Computed values

Formula, Symmetry, Method, Formation enthalpy [eV per atom]
orthorhombic CuGe2P3, "Cmc21, no. 36", HSE06+D3, -0.10
NaCaAgO2, I4mm, LAK, -1.84